Computed values

r²SCAN gives AlPd2Pr (Pnma, no. 62) an energy of formation of -0.89 eV per atom.